Calculated properties

RPBE + defect scattering theory predicts that the Zr_{Al} defect in cubic zirconium trialuminide [Pm-3m] (remark: not checked against measurements) has a residual resistivity in the dilute limit of 18.3 μΩ cm per at.%.
r2SCAN+rVV10 predicts that Ga-site Bi in free-standing GaSe single layer (remark: such values missed their lab check) has a transition level above valence band (+2/+1) of -0.24 eV, a transition level below conduction band (+2/+1) of 2.83 eV, a transition level relative to the vacuum level (+2/+1) of -6.32 eV, a transition level above valence band (+1/0) of 0.43 eV, a transition level below conduction band (+1/0) of 2.16 eV and a transition level relative to the vacuum level (+1/0) of -5.65 eV.
r2SCAN+rVV10 predicts that Hf(NMe2)4 adsorbed on bare NiSi(010), in the setting Pnma, whose b is the shortest axis (coverage 0.44 per nm², intact) (remark: partly dissociated, with a bond stretched by over 18%; the thin slab distorts; the surface is metastable, as it has a lower form) has a shortest bond from adsorbate Hf to surface Ni of 2.99 Å, a shortest bond from adsorbate Hf to surface Si of 2.96 Å, a shortest bond from adsorbate N to surface Si of 1.84 Å, a largest change in Hf-N bond length on adsorption of 0.381 Å, a largest change in C-N bond length on adsorption of 0.048 Å and a largest change in C-H bond length on adsorption of -0.010 Å.
r2SCAN on r2SCAN+rVV10 geometries gives intact adsorbed SiMe3Cl on bare non-crystalline InGaZnO₄ (coverage 0.86 per nm²) (remark: one small patch, and a learned potential made the glass; at best metastable, as a reacted form is lower) a shift of the vacuum level by the adsorbate (relative to the adsorbate-free surface) of -1.12 eV.